CdBeSSe (Cm); PBE; average Be-site bond length (4 nearest neighbors): 2.250 Å